| formula | symmetry | system | method | remark | smallest-magnitude principal value of the ²⁹Si hyperfine tensor [MHz] | ²⁹Si A-tensor principal component of second-largest magnitude [MHz] | ²⁹Si HF tensor principal value Aii (largest in magnitude) [MHz] |
|---|---|---|---|---|---|---|---|
| Si (silicon) | - | Mn at an interstitial site (Mn_i), charge 0, spin 3/2, about C3v symmetry, nucleus: Si with 4 Si at 2.32 to 2.35 Å, 4.8 Å from the atom with the most spin | HSE06 | the isotropic part lacks core polarization | -6.71 | -6.71 | -9.70 |
| β-silicon nitride | - | Au substitutional on Si (AuSi), charge -2, spin 1/2, about C1 symmetry, nucleus: Si with 4 N at 1.66 to 1.75 Å, 3.17 Å from the atom with the most spin | HSE06 | the isotropic part lacks core polarization | 10.1 | 13.3 | 14.1 |
| 4H-SiC | P63mc | Cl on C's site, 4H polytype, charge +2, spin 1/2, on the hexagonal site of C, about Cs symmetry, nucleus: Si with 4 C at 1.89 to 1.91 Å and 1 Si at 2.63 Å, 2.63 Å from the atom with the most spin | HSE06 | rough, as it's sensitive to the k-mesh; the isotropic part lacks core polarization | -0.22 | -0.25 | -3.98 |
| α-quartz silica | - | H-C pair (H_i–C_Si), charge 0, spin 1/2, about C1 symmetry, nucleus: Si with 4 O at 1.60 to 1.61 Å, 2.93 Å from the atom with the most spin | HSE06 | this charge is never the stable one; the isotropic part lacks core polarization | -11.9 | -12.2 | -18.9 |